compound  system  method  remark  result
oxygen vacancy in amorphous InGaZnO<sub>4</sub> (cooling rate 270 K/ps)  168-atom cell, configuration 7  DFT-r2SCAN  a learned potential made the glass; not checked against measurements; the RPA puts such levels lower in energy; corrected for the glass's own relaxation  energy of the conduction band minimum relative to the (+2/0) transition level, between each charge state's most favourable site -0.46 eV
O interstitial in amorphous In-Ga-O (In:Ga = 1:5)  at a site where it relaxes in charge state 0 to a peroxide ion, with O–Ga bonds of 1.93 and 2.01 Å on one O and 1.94 and 2.18 Å on the other  HISS  a learned potential made the glass; not checked against measurements, and a related check on crystals missed; one site in one model  (0/2-) CTL below the CBM 1.84 eV; (0/2-) CTL above the VBM 2.38 eV
interstitial H in amorphous In-Ga-Zn oxide (In:Ga:Zn = 1:3:2)  168-atom sample no. 5  DD-PBE0  a learned potential made the glass; not checked against measurements  thermodynamic transition level (+1/-1) below E<sub>C</sub> (most favorable site per charge state, only hydride configurations at q = -1) -0.24 eV; energy of the conduction band minimum relative to the (+1/-1) transition level, between each charge state's most favourable site -0.11 eV
interstitial O in amorphous In-Ga oxide (In:Ga = 1:2)  at a site where it rests at charge 0 as a peroxide ion, with O bonded to Ga at 1.90 Å, Ga at 2.05 Å, and O bonded to Ga at 1.97 Å, Ga at 2.01 Å  DFT-r2SCAN  a learned potential made the glass; not checked against measurements, and a related check on crystals missed; a single hole may be bound too weakly; one site in one model; includes a lasting rearrangement of the glass  (0/1-) CTL below the CBM 0.90 eV; (0/1-) CTL above the VBM 1.09 eV
nitrogen-on-oxygen substitutional defect in In<sub>2</sub>O<sub>3</sub> (amorphous)  4-fold O site, pre-defect In–O distances 2.12/2.15/2.17/2.47 Å  DFT-HSE06  a learned potential made the glass; not checked against measurements, and a related check on crystals missed; the RPA puts such levels lower in energy; one site in one model; includes a lasting rearrangement of the glass  (1+/1-) CTL below the CBM 0.13 eV
single O<sub>2</sub> molecule in an interstitial position in amorphous 1:5 Ga-Zn oxide  in the configuration beside a void that for defect charge 0 is triplet-state O<sub>2</sub>, one oxygen atom having a 2.40 Å bond to zinc and the other no bond to a metal  HSE06 (relaxed in HSE06)  a learned potential made the glass; not checked against measurements, and a related check on crystals missed; one site in one model  (0/2-) CTL below the CBM 0.95 eV; (0/1-) CTL below the CBM 1.15 eV; (1-/2-) CTL below the CBM 0.75 eV
H interstitial in amorphous In-Zn-O (In:Zn = 1:2)  mean across samples  DFT-r2SCAN  a learned potential made the glass; not checked against measurements; the RPA puts such levels lower in energy; some of its traps are shallow in r2SCAN, and may ionise in a larger cell  energy of the conduction band minimum relative to the (+1/-1) transition level, between each charge state's most favourable site -0.98 eV
missing oxygen atom in amorphous In-Ga-Zn oxide with In, Ga and Zn in the atomic ratio 2:1:3  162-atom cell, configuration 5  DD-PBE0  a learned potential made the glass; not checked against measurements  energy of the conduction band minimum relative to the (+2/0) transition level, between each charge state's most favourable site 0.04 eV
one F atom replacing one O atom in amorphous Ga-Zn oxide (Ga:Zn atomic ratio 5:1)  O site originally coordinated by two Ga at 1.81 and 1.84 Å and one Zn at 2.08 Å  HSE06 (relaxed in HSE06)  a learned potential made the glass; not checked against measurements; one site in one model  (1+/1-) CTL below the CBM -0.06 eV
fluorine-on-oxygen substitutional defect in amorphous indium-gallium-zinc oxide (In:Ga:Zn molar ratio of 1:4:1)  O site with initial bond lengths O–Zn = 1.96 and 1.98 Å, O–Ga = 2.02 Å, O–In = 2.17 Å  DFT-r2SCAN  a learned potential made the glass; not checked against measurements; one site in one model  (1+/1-) CTL below the CBM -0.55 eV
V_O filled by two H in amorphous Ga-Zn-O, Ga:Zn = 2:1  mean value over the sites  DD-PBE0  a learned potential made the glass; not checked against measurements  (2+/0) CTL below the CBM 0.62 eV; energy of the conduction band minimum relative to the (+2/0) transition level, after any downhill hop at each charge 0.69 eV
interstitial O<sub>2</sub> in a-InGaZnO with In:Ga:Zn = 2:1:1  site next to a void, relaxing at q = 0 to triplet O<sub>2</sub> with no O–metal bonds  HSE06 (relaxed in HSE06)  a learned potential made the glass; not checked against measurements, and a related check on crystals missed; one site in one model  (0/2-) CTL below the CBM -0.02 eV; (0/1-) CTL below the CBM 0.21 eV; (1-/2-) CTL below the CBM -0.25 eV
H_i in a-In-Ga-Zn-O (In:Ga:Zn = 1:1:4)  156-atom cell, configuration 1  DFT-HSE06  a learned potential made the glass; not checked against measurements; the RPA puts such levels lower in energy  thermodynamic transition level (+1/-1) below E<sub>C</sub> (most favorable site per charge state, only hydride configurations at q = -1) -0.85 eV; energy of the conduction band minimum relative to the (+1/-1) transition level, between each charge state's most favourable site -0.46 eV
interstitial O<sub>2</sub> in a-InGaZnO with In:Ga:Zn = 2:1:2  site by a void, relaxed structure for q = 0: triplet O<sub>2</sub>, r(O–Zn) = 2.44 Å at one end, no O–metal bond at the other  HSE06 (relaxed in HSE06)  a learned potential made the glass; not checked against measurements, and a related check on crystals missed; one site in one model; includes a lasting rearrangement of the glass  (1-/2-) CTL below the CBM 0.18 eV
interstitial O in amorphous In-Zn oxide (In:Zn = 1:1)  at a site where it rests at charge 0 as a peroxide ion, with O bonded to In at 2.19 Å, In at 2.23 Å, In at 2.30 Å, and O bonded to Zn at 1.99 Å, In at 2.27 Å  DD-PBE0  a learned potential made the glass; not checked against measurements, and a related check on crystals missed; a single hole may be bound too weakly; one site in one model; includes a lasting rearrangement of the glass  (0/1-) CTL below the CBM 0.58 eV; (1-/2-) CTL below the CBM 1.48 eV; (0/1-) CTL above the VBM 1.95 eV; (1-/2-) CTL above the VBM 1.06 eV
N on O's site in amorphous In-Ga-Zn oxide (In:Ga:Zn = 10:1:1)  at an O site originally bonded to Zn at 2.03 Å, In at 2.13 Å, In at 2.16 Å, In at 2.37 Å  HSE06 (relaxed in HSE06)  a learned potential made the glass; not checked against measurements, and a related check on crystals missed; one site in one model; includes a lasting rearrangement of the glass  (1+/0) CTL below the CBM 0.27 eV; (1+/1-) CTL above the VBM 1.63 eV; (1+/0) CTL above the VBM 1.84 eV
one N atom replacing one O atom in amorphous In-Zn oxide (In:Zn atomic ratio 5:1)  at an O site with original In–O bond lengths of 2.06, 2.13 and 2.24 Å  HISS  a learned potential made the glass; not checked against measurements, and a related check on crystals missed; a single hole may be bound too weakly; one site in one model  (0/1-) CTL below the CBM 0.07 eV; (0/1-) CTL above the VBM 2.75 eV
one N atom replacing one O atom in amorphous In-Zn oxide (In:Zn atomic ratio 1:5)  O site with d(O–Zn) = 1.94 Å and d(O–In) = 2.09, 2.25 Å in the defect-free cell  DFT-r2SCAN  a learned potential made the glass; not checked against measurements, and a related check on crystals missed; a single hole may be bound too weakly; one site in one model; may include the glass's own relaxation  (1+/0) CTL below the CBM -0.04 eV; (0/1-) CTL below the CBM 0.32 eV; (1+/0) CTL above the VBM 1.03 eV; (0/1-) CTL above the VBM 0.67 eV
interstitial O in amorphous In-Ga-Zn oxide (In:Ga:Zn = 2:3:1)  at a site where it rests at charge 0 as a peroxide ion, with O bonded to Ga at 1.94 Å, In at 2.12 Å, and O bonded to Ga at 2.00 Å, In at 2.61 Å  HSE06 (relaxed in HSE06)  a learned potential made the glass; not checked against measurements, and a related check on crystals missed; one site in one model; includes a lasting rearrangement of the glass  (0/1-) CTL below the CBM 1.28 eV; (1-/2-) CTL below the CBM 1.73 eV; (0/2-) CTL above the VBM 1.13 eV; (0/1-) CTL above the VBM 1.35 eV; (1-/2-) CTL above the VBM 0.91 eV
missing oxygen atom in amorphous In-Ga-Zn oxide with In, Ga and Zn in the atomic ratio 4:1:1  174-atom cell, configuration 5  DFT-HSE06  a learned potential made the glass; not checked against measurements; the RPA puts such levels lower in energy; corrected for the glass's own relaxation  energy of the conduction band minimum relative to the (+2/0) transition level, between each charge state's most favourable site -0.50 eV
interstitial H in amorphous In-Ga oxide (In:Ga = 3:1)  180-atom sample no. 4  DFT-HSE06  a learned potential made the glass; not checked against measurements; the RPA puts such levels lower in energy  thermodynamic transition level (+1/-1) below E<sub>C</sub> (most favorable site per charge state, only hydride configurations at q = -1) -1.10 eV
Au adatom on free-standing monolayer h-BN  -  r²SCAN+rVV10 + spin-orbit coupling  the conduction band edge is a weakly bound state; such values missed their lab check  (1+/0) CTL below the CBM 5.40 eV; (0/1-) CTL below the CBM 2.25 eV
nitrogen-on-oxygen substitutional defect in Ga<sub>2</sub>O<sub>3</sub> (amorphous)  at an O site with original Ga–O bond lengths of 1.83, 1.91 and 1.92 Å  DFT-HSE06  a learned potential made the glass; not checked against measurements, and a related check on crystals missed; the RPA puts such levels lower in energy; one site in one model  (1+/1-) CTL below the CBM 1.76 eV
O interstitial in amorphous In-Ga-O (In:Ga = 1:1)  at a site where it rests at charge 0 as a peroxide ion, with O bonded to Ga at 1.96 Å, Ga at 2.01 Å, and O bonded to Ga at 1.89 Å  HSE06 (relaxed in HSE06)  a learned potential made the glass; not checked against measurements, and a related check on crystals missed; one site in one model  (0/1-) CTL below the CBM 0.67 eV; (1-/2-) CTL below the CBM 1.26 eV; (0/2-) CTL above the VBM 1.69 eV; (0/1-) CTL above the VBM 1.98 eV; (1-/2-) CTL above the VBM 1.39 eV
interstitial O in amorphous Ga-Zn oxide (Ga:Zn = 1:1)  at a site where it rests at charge 0 as a peroxide ion, with O bonded to Ga at 1.91 Å, Zn at 2.00 Å, and O bonded to Ga at 1.89 Å, Zn at 2.32 Å  DD-PBE0  a learned potential made the glass; not checked against measurements, and a related check on crystals missed; a single hole may be bound too weakly; one site in one model; a lower form of another sort isn't counted  (0/1-) CTL below the CBM 1.38 eV; (1-/2-) CTL below the CBM 2.61 eV; (0/1-) CTL above the VBM 2.80 eV; (1-/2-) CTL above the VBM 1.58 eV
N on O's site in amorphous In-Ga-Zn oxide (In:Ga:Zn = 1:1:2)  at an O site originally bonded to Zn at 1.92 Å, Zn at 1.95 Å, In at 2.11 Å  DD-PBE0  a learned potential made the glass; not checked against measurements, and a related check on crystals missed; a single hole may be bound too weakly; one site in one model; includes a lasting rearrangement of the glass  (1+/0) CTL below the CBM 0.61 eV; (1+/0) CTL above the VBM 2.85 eV
self-trapped holes (peroxide, charge state +2) in amorphous In-Zn-O (In:Zn = 1:3)  on atoms up to a few Å from a valence-band-edge O atom initially bound to Zn at 1.93 and 2.03 Å and to In at 2.09 Å  DD-PBE0  a learned potential made the glass; not checked against measurements, and a related check on crystals missed; one site in one model  (2+/0) CTL below the CBM 1.10 eV; (2+/0) CTL above the VBM 1.54 eV
interstitial O in amorphous In-Ga-Zn oxide (In:Ga:Zn = 3:1:2)  at a site where it rests at charge 0 as a peroxide ion, with O bonded to In at 2.12 Å, In at 2.20 Å, and O bonded to Zn at 2.03 Å, In at 2.19 Å, In at 2.27 Å  HSE06 (relaxed in HSE06)  a learned potential made the glass; not checked against measurements, and a related check on crystals missed; the RPA puts such levels lower in energy; one site in one model  (0/2-) CTL below the CBM 0.79 eV
chlorine-on-oxygen substitutional defect in amorphous indium-gallium-zinc oxide (In:Ga:Zn molar ratio of 3:1:1)  former O site (originally 3 × Zn at 1.96/2.06/2.14 Å, 1 × In at 2.08 Å)  DFT-r2SCAN  a learned potential made the glass; not checked against measurements; one site in one model; the ion has left its site, so it's more like an interstitial near a neutral vacancy; in a larger cell the conduction band may take its electrons  (1+/1-) CTL below the CBM -1.04 eV
V_O filled by two H in amorphous In-Zn-O, In:Zn = 2:1  mean value over the sites  HISS  a learned potential made the glass; not checked against measurements  (2+/0) CTL below the CBM -0.66 eV; energy of the conduction band minimum relative to the (+2/0) transition level, after any downhill hop at each charge -0.62 eV